DFT results

| compound | space group | case | theory | remark | result |
|---|---|---|---|---|---|
| Sn2WO5 | P21/c | - | HSE06+D3 | - | theoretical band-gap energy 2.92 eV |
| Na$_2$MgGeO$_4$ | Pc, monoclinic | (032) surface plane | r2SCAN | may be polar | surface energy σ 0.93 J/m2 |
| MgAl$_2$GeN$_4$ | Pmn2$_1$, orthorhombic | - | r2SCAN, without spin-orbit coupling, over all directions | - | CBM effective mass 0.30 mₑ |
| AgZn$_2$GaSe$_4$ | I-42m, tetragonal | - | Boltzmann equation in r2SCAN | - | fractional contribution of intermode tunnelling to κ$_{ph}$ at T = 300 K from the phonon Boltzmann equation in r2SCAN 4.00 %; ratio of largest to smallest principal lattice thermal conductivity at 300 K from the phonon Boltzmann equation at the r²SCAN level 1.07; lowest principal lattice thermal conductivity at 300 K from the phonon Boltzmann equation with r2SCAN force constants 3.00 W/(m·K); mean relative phonon linewidth at 300 K (BTE, r2SCAN) 2.10 %; isotropic average of the lattice thermal conductivity tensor at 300 K (Boltzmann transport, r2SCAN meta-GGA) 3.13 W/(m·K); average lattice thermal conductivity at 300 K for a grain size of 20 nm (r2SCAN) 1.17 W/(m·K) |
| zinc thiogallate | P-42m, tetragonal | - | r2SCAN, of the electrons alone, at long wavelengths | - | refractive index anisotropy (Δn) 0.022; refractive index 2.355 |
| In3AlP4 | I-42m | temperature: 900, bands: hse06, carriers: holes, doping: 19 | strained cells' stresses (r2SCAN+rVV10) | - | longitudinal modulus M passed to AMSET 126 GPa |
| Y2Co3Ru | R-3m | - | r2SCAN | - | cell volume per atom 16.2 A^3/atom |
| Nb$_3$Pd | Pm-3n, cubic | (321) surface plane | r2SCAN | - | E$_{vac}$ − E$_F$ 3.91 eV |